Simulation summary

rev-vdW-DF2 on r2SCAN+rVV10 geometries run on densified a-SiO2, one Ar atom, passing through a ring of 7 Si and 7 O at one periodic cell's bottleneck, centred 1.83 Å from the nearest atom of the undisturbed structure, closest contact 2.43 Å between Ar of the gas and O of the glass (remark: not checked against measurements; the glass is a bond-switching model) finished: barrier to permeation (highest point of the easiest path through the glass, relative to the free gas) = 3.05 eV, barrier to diffusion (highest point of the easiest path through the glass, relative to the lowest site) = 2.66 eV